| crystal | space group | method | remark | ΔH$_{f}$ [eV per atom] |
|---|---|---|---|---|
| ordered Ta$_{1.5}$Nb$_{1.5}$C$_{2}$ | No. 156 | LDA | doubtful: it includes the strain energy of another functional's geometry | -0.6 |
| InSbSe$_{2}$Te | No. 160 | PET-OMAD-S+D3(BJ) (machine-learned potential) | - | -0.3 |